compound; case; method; remark; quadrupole coupling C_Q of ¹⁷O [MHz]
a-InGaZnO4 (cooling rate 270 K/ps); "O atom (bonded to 2 Ga and 1 Zn; 3.31 Å from the defect) at interstitial H (charge -1; as H on metal; nearest metals Zn at 1.6 Å, Zn at 1.8 Å, In at 2.7 Å, Zn at 3.2 Å and Zn at 3.6 Å)"; LAK on r2SCAN geometries; "such values missed their lab check; a learned potential made the glass; the structure isn't a minimum in HSE06; usually not the lowest form at this charge"; 4.55